Calculated properties

At the HSE06 level, interstitial oxygen near the interface between amorphous HfO2 and the underlying amorphous InGa3Zn2O8 (0.7 Å from interface 1 in a-HfO2, bonded to 2 O for q = +2 and to 2 Hf + 2 Zn for q = -2) (remark: one site in one model; includes a wider rearrangement of the stack; not converged with the cell's size; this method missed its lab check) shows a transition level above valence band of amorphous InGa3Zn2O8 (+1/0) of 1.31 eV, a transition level below conduction band of amorphous InGa3Zn2O8 (+1/0) of 1.55 eV, a transition level above valence band of amorphous HfO2 (+1/0) of 0.76 eV, a transition level below conduction band of amorphous HfO2 (+1/0) of 4.80 eV, a transition level above valence band of amorphous InGa3Zn2O8 (0/-2) of 1.97 eV and a transition level below conduction band of amorphous InGa3Zn2O8 (0/-2) of 0.89 eV. At the TASK level, substitutional Sn on an Ga site near the amorphous Al2O3/amorphous InGa3Zn2O8 interface (d = 0.7 Å from interface 1 into a-InGa3Zn2O8, local coordination 4 × O) (remark: one site in one model; the glass itself may hold the carrier; includes a wider rearrangement of the stack; not converged with the cell's size; the same calculation in HSE06 missed its lab check) shows a transition level above valence band of amorphous InGa3Zn2O8 (+1/-1) of 2.23 eV.